First-principles data

| crystal | symmetry | case | functional | remark | result |
|---|---|---|---|---|---|
| orthorhombic (Pca2_1) Hf₀.₅Zr₀.₅O₂(001) ferroelectric capacitor with Mo(110) electrodes at zero bias | - | 8 cation monolayers of ordered alloy, misfit taken up by straining the bcc Mo, abrupt interfaces, no domain walls, 1/2 ML of N added at the top interface (ML = one per outermost cation), downward polarization referred to cubic fluorite | PBEsol with a finer k-mesh on r2SCAN+rVV10 geometries | the same calculation in HSE06 missed its lab check | E_C − E_F at the interface that the polarisation points away from 1.26 eV; electron Schottky barrier height with polarization pointing toward the interface 1.29 eV; p-type Schottky barrier with polarisation pointing away from the interface 2.79 eV; Φ_p (P pointing toward the interface) 2.76 eV |
| polar orthorhombic (Pca21) Hf₀.₅Zr₀.₅O₂ with Lu on 12.5% of the cation sites and Nb on 12.5% of the cation sites | - | unstressed, one Hf₁₂Zr₁₂Lu₄Nb₄O₆₄ SQS, uniform polarization inversion, polar → tetragonal → reversed polar | r2SCAN+rVV10 | - | cell volume per cation at the saddle point 33.76 Å3; calculated electronic band gap (at the transition state) 3.51 eV |
| monoclinic HfO₂ | - | Asᵢ diffusion, path: the lowest for long-range travel along one line, charge +3 | DFT (r2SCAN) | not checked against measurements | activation energy for migration under hydrostatic strain, volume change -1.5% 3.397 eV; activation energy for migration under hydrostatic strain, volume change +1.5% 3.242 eV; activation energy for migration under -2% biaxial strain in the (001) plane 3.357 eV; activation energy for migration under +2% biaxial strain in the (001) plane 3.181 eV; migration barrier E_m, uniaxially stressed along [100] to -1% strain 3.326 eV; migration barrier E_m, uniaxially stressed along [100] to +1% strain 3.314 eV |
| (11-20)-cut slab of B4 (wurtzite, P63mc) ZnO with 11 cationic layers and vacuum on both sides | - | clean surface | r2SCAN+rVV10 | not checked against measurements; the k-mesh can miss a band edge | IP (average of both sides) 6.25 eV; E_ea averaged over the two sides 4.84 eV; calculated electronic band gap (counting any surface states) 1.41 eV |
| process SnCl₃(NiPr₂)(g) + e⁻ → SnCl₃(g) + NiPr₂⁺(g, rearranged) + 2e⁻ | - | - | PBE0-D3(BJ)//ωB97X-D3(BJ) | not checked against measurements | thermochemical reaction threshold ΔE(0 K) 7.54 eV |
| hexagonal BaPtSb | P-6m2, hexagonal | relaxed using the r2SCAN functional | r2SCAN + Boltzmann transport with a constant relaxation time | this method missed its lab check on Hall coefficients for a constant mean free path; without dispersion, so weakly bound layers or chains may lie too far apart; so anisotropic that a polycrystal's value can lie far from the mean | ordinary Hall coefficient for B ∥ a and ω_cτ ≪ 1 at 295 K (R_H < 0 for electrons) 3.59 ×10⁻¹⁰ m³/C; low-field ordinary Hall coefficient R_H at 295 K for B ∥ c 6.78 ×10⁻¹⁰ m³/C; directionally averaged low-field Hall coefficient R_0 at T = 295 K 4.65 ×10⁻¹⁰ m³/C |
| oxidation of the SiGe model compound Si(GeH₃)₃–H at the Si–H bond with HO₂⁻ in aqueous solution | - | 3 more waters included explicitly, 1 mol dm⁻³ etchant, oxidation proceeds stepwise | ωB97M-V/C-PCM//B3LYP-D4 | this method missed its lab check; probably too high, as this functional overestimates saddles with a long O-O bond | Gibbs energy at 25 °C of the 2nd TS (forming bond H–O, breaking bonds Si–H and O–O) minus that of the separated reactants 86.4 kJ/mol |
| O-covered Ge(100) at 6.3 O atoms/nm², starting from the clean p(2×2) buckled-dimer surface | - | removal of one surface atom as Ge(g), surface area of 1.28 nm² per cell | HSE06//r2SCAN+rVV10 | not checked against measurements; a rebuilt layer, which a real surface needn't reach; an upper bound | energy cost of removal at the easiest site found, with any ligands abstracted from the surface 4.74 eV |